DFT results

r2SCAN+rVV10 gives a surface N atom (bonded to 2 H and Si, and to Hf of the adsorbate; donating 2 H bonds to N; level with the adsorbate-free surface's top heavy atom; one of 2 alike) beside the adsorbed product of the step Hf-N-H* + AlMe3 → Hf-N-AlMe2* + CH4 (earlier: HfCl4 binds at N-H and loses Cl as HCl, then NH3 replaces the grafted group's Cl with NH2, releasing HCl (three times)) on (0001) face of beta-Si₃N₄ bearing 6.0 NH₂ and 6.0 NH species per square nanometre (at a coverage of 0.67/nm²) (remark: the product may have lower forms) a d_min(N–H) of 1.01 Å, a longest N–H bond of 1.02 Å, a N-Si bond distance of 1.75 Å, a substrate–adsorbate bond distance d(N–Hf) of 2.46 Å and a H···N length of the shortest donated hydrogen bond of 2.03 Å.

r2SCAN+rVV10 predicts that a surface N atom (bonded to 3 H and Al; donating an H bond to F, donating 2 H bonds to N; level with the adsorbate-free surface's top heavy atom) beside reacted XeF2 (split into Xe (with no bond to the surface), F (with no bond to the surface) and F (on Al)) on AlN(0001) with 75% NH₂ and 25% NH₃ on the top-layer Al sites (at a coverage of 1.00/nm²) (remark: the slab has an unscreened polarization field; other products may be lower) has a d_min(N–H) of 1.02 Å, a longest N–H bond of 1.04 Å, a N-Al bond distance of 1.96 Å, a H···A contact length of the donated hydrogen bond (A = F) of 2.01 Å and a H···N length of the shortest donated hydrogen bond of 2.01 Å.